DFT results

monoclinic Sn3Si2Ge2C3 in Cm, No. 8; LDA (remark: doubtful); E_mix (ref. Sn3Si4C3 and Sn3Ge4C3, both Cm) 18.24 meV/atom